r2SCAN gives an In atom (bonded to 6 O; 3.96 Å from the defect) at an O vacancy (charge +2; the missing O was bonded to 3 In; nearest metals In at 2.3 Å, In at 2.6 Å, In at 2.7 Å, Ga at 2.8 Å and Ga at 3.1 Å) in a-InGaZnO4 obtained at a quenching rate of 3 K ps⁻¹ (remark: such values missed their lab check, which had only other elements; a learned potential made the glass) a quadrupole coupling C_Q of ¹¹⁵In of 288 MHz and a field-gradient asymmetry η of 0.18.
r²SCAN with semicore states gives an In atom (bonded to 6 O at 2.09 to 2.32 Å) in amorphous oxide with a metal composition of In:Ga:Zn = 4:1:1 (defect-free, melt-quenched sample 2) (remark: such values missed their lab check, which had only other elements; a learned potential made the glass; the sign means little, as η is near 1) a quadrupole coupling C_Q of ¹¹⁵In of 285 MHz.
HSE06 on r²SCAN geometries predicts that an In atom (bonded to 6 O; 3.94 Å from the defect) at an O vacancy holding one H (charge -1; as H on metal; the missing O was bonded to 2 In and 2 Zn; nearest metals Ga at 1.6 Å, In at 1.6 Å, Zn at 2.1 Å, Ga at 3.2 Å and Zn at 3.4 Å) in amorphous In-Ga-Zn oxide (In:Ga:Zn = 3:1:1) (remark: such values missed their lab check, which had only other elements; a learned potential made the glass; it may ionize in a larger cell; metals trap two of the electrons, and in HSE06 such forms are almost never as stable as charge +1) has a quadrupole coupling C_Q of ¹¹⁵In of -132 MHz.
r2SCAN gives an In atom (bonded to 6 O; 3.68 Å from the defect) at an O vacancy holding one H (charge +1; as H on metal; the missing O was bonded to 3 In and 1 Zn; nearest metals Zn at 2.2 Å, In at 2.2 Å, In at 2.3 Å, In at 2.3 Å and Zn at 3.4 Å) in amorphous indium zinc oxide with an atomic In:Zn ratio of 2:1 (remark: such values missed their lab check, which had only other elements; a learned potential made the glass) a quadrupole coupling C_Q of ¹¹⁵In of 218 MHz and a field-gradient asymmetry η of 0.47.
LAK on r²SCAN geometries gives an In atom (with a share of the trapped electrons; neighbours O at 2.22, 2.27, 2.31 and 2.62 Å; nearest metal Zn at 2.91 Å; 2.6 Å from the defect) at an O vacancy holding one H (charge -1; as H on metal; the missing O was bonded to 4 In; nearest metals In at 1.7 Å, In at 2.2 Å, In at 2.3 Å, In at 2.6 Å and In at 3.7 Å) in amorphous In-Ga-Zn oxide (In:Ga:Zn = 5:1:6) (remark: such values missed their lab check, which had only other elements; a learned potential made the glass; it may ionize in a larger cell; metals trap two of the electrons, and in HSE06 such forms are almost never as stable as charge +1; the sign means little, as η is near 1) a quadrupole coupling C_Q of ¹¹⁵In of 157 MHz and a field-gradient asymmetry η of 0.91.
HSE06 on r²SCAN geometries gives an In atom (bonded to 5 O; 3.23 Å from the defect) at an O vacancy holding one H (charge +1; as H on metal; the missing O was bonded to 1 In, 1 Ga and 1 Zn; nearest metals Ga at 1.8 Å, In at 2.1 Å, Zn at 2.4 Å, In at 3.2 Å and Zn at 3.3 Å) in amorphous oxide with a metal composition of In:Ga:Zn = 4:2:3 (remark: such values missed their lab check, which had only other elements; a learned potential made the glass; the sign means little, as η is near 1) a quadrupole coupling C_Q of ¹¹⁵In of -144 MHz.
HSE06 on r²SCAN geometries predicts that an In atom (bonded to 5 O at 2.08 to 2.27 Å) (the higher in coupling of 2 such) in a-In2O3 (defect-free, melt-quenched sample 2) (remark: such values missed their lab check, which had only other elements; a learned potential made the glass) has a quadrupole coupling C_Q of ¹¹⁵In of 180 MHz.
LAK on r²SCAN geometries predicts that an In atom (neighbours O at 2.10, 2.14, 2.14 and 2.21 Å; H at 1.80 Å; nearest metal In at 3.32 Å; 1.8 Å from the defect) at an O vacancy holding one H (charge -1; as H on metal; the missing O was bonded to 4 In; nearest metals In at 1.7 Å, In at 1.9 Å, In at 2.2 Å, In at 3.1 Å and In at 3.7 Å) in amorphous oxide with a metal composition of In:Ga:Zn = 10:1:1 (remark: such values missed their lab check, which had only other elements; a learned potential made the glass; it may ionize in a larger cell; metals trap two of the electrons, and in HSE06 such forms are almost never as stable as charge +1) has a quadrupole coupling C_Q of ¹¹⁵In of -156 MHz and a field-gradient asymmetry η of 0.75.
r2SCAN gives an In atom (bonded to 5 O; to 6 O without the defect; 3.88 Å from the defect) at interstitial H (charge -1; as H on metal; nearest metals Ga at 1.7 Å, In at 2.0 Å, In at 2.7 Å, Ga at 3.0 Å and In at 3.6 Å) in amorphous In-Ga oxide (In:Ga = 1:1) (remark: such values missed their lab check, which had only other elements; a learned potential made the glass; usually not the lowest form at this charge) a quadrupole coupling C_Q of ¹¹⁵In of 140 MHz and a field-gradient asymmetry η of 0.61.
LAK on r²SCAN geometries predicts that an In atom (bonded to 6 O at 2.09 to 2.22 Å) in amorphous oxide with a metal composition of In:Ga:Zn = 3:1:2 (defect-free, melt-quenched sample 2) (remark: such values missed their lab check, which had only other elements; a learned potential made the glass) has a quadrupole coupling C_Q of ¹¹⁵In of -142 MHz.
r2SCAN predicts that an In atom (bonded to 5 O; 3.92 Å from the defect) at an O vacancy (charge 0; the missing O was bonded to 3 In and 1 Zn; nearest metals In at 1.7 Å, In at 1.8 Å, In at 2.7 Å, Zn at 2.7 Å and In at 3.6 Å) in amorphous oxide with a metal composition of In:Ga:Zn = 5:1:3 (remark: such values missed their lab check, which had only other elements; a learned potential made the glass) has a quadrupole coupling C_Q of ¹¹⁵In of -122 MHz and a field-gradient asymmetry η of 0.87.
LAK on r²SCAN geometries gives an In atom (bonded to 6 O; 2.68 Å from the defect) at interstitial H (charge -1; as a hydroxyl; nearest metals Zn at 2.4 Å, Zn at 2.7 Å, In at 2.7 Å, In at 2.7 Å and In at 2.8 Å) in amorphous oxide with a metal composition of In:Ga:Zn = 1:3:6 (remark: such values missed their lab check, which had only other elements; a learned potential made the glass; metals trap two of the electrons, and in HSE06 such forms are almost never as stable as charge +1; includes a lasting rearrangement of the glass) a quadrupole coupling C_Q of ¹¹⁵In of -332 MHz.
r2SCAN predicts that an In atom (bonded to 5 O and 1 H; to 6 O without the defect; 2.19 Å from the defect) at an O vacancy holding one H (charge -1; as H on metal; the missing O was bonded to 2 In and 2 Zn; nearest metals In at 2.2 Å, In at 2.2 Å, Zn at 2.5 Å, Zn at 2.9 Å and Zn at 3.0 Å) in amorphous In-Ga-Zn oxide (In:Ga:Zn = 2:1:2) (remark: such values missed their lab check, which had only other elements; a learned potential made the glass; it may ionize in a larger cell; metals trap two of the electrons, and in HSE06 such forms are almost never as stable as charge +1; includes a lasting rearrangement of the glass) has a quadrupole coupling C_Q of ¹¹⁵In of -243 MHz and a field-gradient asymmetry η of 0.37.
LAK on r²SCAN geometries predicts that an In atom (neighbours O at 2.13, 2.14, 2.16 and 2.18 Å; H at 1.77 Å; nearest metal In at 3.18 Å; 1.77 Å from the defect) at interstitial H (charge -1; as H on metal; nearest metals In at 1.8 Å, In at 2.0 Å, Ga at 3.3 Å, Ga at 3.4 Å and Ga at 3.5 Å) in amorphous indium gallium oxide with an atomic In:Ga ratio of 3:1 (remark: such values missed their lab check, which had only other elements; a learned potential made the glass; usually not the lowest form at this charge; includes a lasting rearrangement of the glass) has a quadrupole coupling C_Q of ¹¹⁵In of -244 MHz and a field-gradient asymmetry η of 0.21.
HSE06 on r²SCAN geometries predicts that an In atom (neighbours O at 2.14, 2.16, 2.17, 2.23, 2.28 and 2.31 Å; nearest metal Zn at 2.79 Å; 3.24 Å from the defect) at interstitial H (charge +1; as a hydroxyl; nearest metals Zn at 2.3 Å, Ga at 2.4 Å, Ga at 2.7 Å, Zn at 2.9 Å and Zn at 3.1 Å) in amorphous oxide with a metal composition of In:Ga:Zn = 1:1:2 (remark: such values missed their lab check, which had only other elements; a learned potential made the glass; includes a lasting rearrangement of the glass) has a quadrupole coupling C_Q of ¹¹⁵In of -119 MHz and a field-gradient asymmetry η of 0.67.
LAK on r²SCAN geometries gives an In atom (bonded to 5 O; 3.62 Å from the defect) at an O vacancy holding one H (charge +1; as H on metal; the missing O was bonded to 1 In and 3 Zn; nearest metals Zn at 1.9 Å, Zn at 2.0 Å, Zn at 2.2 Å, In at 2.4 Å and Zn at 3.0 Å) in amorphous In-Zn oxide (In:Zn = 1:1) (remark: such values missed their lab check, which had only other elements; a learned potential made the glass) a quadrupole coupling C_Q of ¹¹⁵In of -311 MHz.